Crystal & Space group & System & experiment & Functional & Remark & Formation energy [eV per atom] \\
\hline
hexagonal CPSn$_{2}$Ti$_{4}$ & P$\bar{6}$m2 & 2/2 superlattice & - & OFR2 & doubtful: it includes the strain energy of another functional's geometry & -0.8 \\
rhombohedral AlCa$_{2}$La$_{2}$Zn$_{2}$ & R$\bar{3}$m & 2/2 superlattice & - & HSE06 & - & -0.1 \\
HfTiC & R3m & 1 + 1 superlattice & - & PET-OMAD-S (machine-learned potential) & - & -0.7 \\
Cs3RbK2Bi2 & P3m1 & - & - & HSE06 & - & -0.4 \\
Hf2Fe2Ir2AlGa & P-4m2 & 2 + 2 superlattice & - & PET-OMat-S (machine-learned potential) & - & -0.7 \\
cubic Cu$_{3}$Hf & Pm$\bar{3}$m & - & - & rMS-RPBEl & - & 0.1 \\
MoP & P-6m2 & - & - & OFR2 & doubtful: it includes the strain energy of another functional's geometry & -0.7 \\
monoclinic GaHf$_{2}$InTa$_{2}$ & P2/m & 1/1 superlattice & - & PET-OMat-S (machine-learned potential) & - & -0.1 \\
tetragonal Pt$_{2}$Rh & I4/mmm & - & - & RPA@PBEsol & doubtful: it includes the strain energy of another functional's geometry & 0.0 \\
Fe6AlGa & P4/mmm & 1 + 1 superlattice & - & r2SCAN & doubtful: it includes the strain energy of another functional's geometry & -0.1 \\
SiGe3C & Imm2 & - & - & PBEsol & - & 0.4 \\
cubic AlCZr$_{3}$ & Pm$\bar{3}$m & - & - & PBEsol & - & -0.6 \\
orthorhombic BiSSc$_{3}$Se & Pmmn & 2/2 superlattice & - & SevenNet-l3i5 (machine-learned potential) & - & -1.3 \\
tetragonal In$_{2}$Rh & P4/mmm & - & - & SevenNet-0 (machine-learned potential) & - & -0.4 \\
orthorhombic HfPbSn & Amm2 & 1/1 superlattice & - & PET-MAD-S 1.6 (machine-learned potential) & - & 0.0 \\
trigonal C$_{2}$Mg$_{2}$Mo$_{2}$TiZr & P3m1 & 1/1 superlattice & - & AM05 & doubtful: it includes the strain energy of another functional's geometry & -0.3 \\
A15 GaV$_{3}$ & Pm$\bar{3}$n & - & - & RPA@PBEsol & doubtful: it includes the strain energy of another functional's geometry & -0.2 \\
monoclinic AgCu$_{2}$NaS$_{6}$Zr$_{2}$ & C2/m & 2/2 superlattice & - & LDA & doubtful: it includes the strain energy of another functional's geometry & -1.2 \\
orthorhombic Al$_{5}$Co$_{6}$Ge & Cmmm & - & - & r2SCAN & doubtful: it includes the strain energy of another functional's geometry & -0.5 \\
TiWSi2O8 & Imm2 & 1 + 1 superlattice & - & MS1 & doubtful: it includes the strain energy of another functional's geometry & -2.5 \\
trigonal Bi$_{2}$O$_{3}$ & P$\bar{3}$m1 & - & Bi2O3 (P21/c): formation enthalpy -573.9 kJ/mol, or -1.19 eV/atom & BLYP & - & -1.2 \\
cubic HfMn$_{4}$Zn & F$\bar{4}$3m & - & - & LDA & doubtful: it includes the strain energy of another functional's geometry & -0.1 \\
monoclinic S$_{4}$TaY & P2/m & - & - & vdW-DF-cx & doubtful: it includes the strain energy of another functional's geometry & -1.6 \\
orthorhombic Al$_{2}$Ca$_{2}$Ga$_{2}$GeSn & Cmmm & 1/1 superlattice & - & LDA & doubtful: it includes the strain energy of another functional's geometry & -0.3 \\